Calculated properties

[r2SCAN] Hf6CoPt2 (space group Amm2): Hf–Co nearest-neighbor distance = 2.50 Å, Hf–Pt nearest-neighbor distance = 2.74 Å